Formula	Symmetry	System	Theory	Remark	Result
GaV4C3	P63/mmc, No. 194	boron substituting for carbon (site 1 of 2), 5.56% B-doped	DFT (r2SCAN)	-	lattice constant a 2.918 Å; lattice constant c 22.48 Å; mean distance from the doped site to its 6 nearest neighbours 2.117 Å; change in volume per atom 0.256 %
SrPbPt2F12	R-3m	-	DFT (PBEsol)	-	volume 13.4 Å³/atom
Zr2Hf	P6/mmm, No. 191	-	r²SCAN+D3(BJ)-ATM	-	volume 22.4 Å³/atom
Cr8WNb3	P3m1, No. 156	vanadium substituting for niobium (next to 12 Cr, 3 Nb and 1 W), 1-in-9 replacement	OFR2	-	density of states within about 0.4 eV of the Fermi level 1.190 states/eV per atom
AlPd3Pt4	C2/m, No. 12	cadmium substituting for aluminum, 1-in-4 replacement	DFT (PBEsol)	-	substitution energy 2.15 eV
Mg5Cd3S8	P-4	-	PBEsol+SOC	-	calculated widest gap near the Fermi level 2.292 eV; calculated gap between filled and empty levels 2.292 eV
Sr3As2	Immm, No. 71	-	r²SCAN+rVV10	-	volume 39.8 Å³/atom
Ga3AlY2La2	P-4m2, No. 115	-	PET-OMAD-S (machine-learned potential)	-	formation energy -0.54 eV/atom
NbTa7N8	P-6m2, No. 187	-	DFT (PBEsol)	-	volume 10.4 Å³/atom
ferroelectric NbLiO3	-	bismuth substituting for lithium, 1-in-8 replacement	AM05	doubtful: the moment doesn't fit the electron count, so bands are partly filled on this k-mesh	net spin moment of the cell 0.739 μB; largest spin moment on one atom 0.087 μB
ReMoS3Se	Cm, No. 8	neutral sulfur-on-rhenium antisite defect (next to 6 S), 24-atom simulation cell	r²SCAN+D3(BJ)	-	mean outward shift of the defect site's first shell of neighbours 0.055 Å; largest shift of a host atom 0.140 Å
AlGa2As3	P3m1, No. 156	neutral vacant gallium site (site 1 of 4), pure-element reservoirs, 36-atom supercell	DFT (r2SCAN)	doubtful	formation energy 3.73 eV
TaCo2Ni	I-4m2	-	vdW-DF-cx	doubtful: it includes the strain energy of another functional's geometry	formation energy -0.24 eV/atom
Heusler GaNi2Ta	-	-	DFT (PBEsol)	-	formation energy -0.39 eV/atom
Ti3Zr3Ge2Si	P-62m, No. 189	(10-10) slab, thickness t = 18.2 Å	DFT (PBEsol)	-	work function 3.64 eV
Ru3TiSc2Si3	Amm2, No. 38	(010) slab, thickness t = 11.6 Å	r²SCAN+rVV10	-	surface energy 2.55 J/m2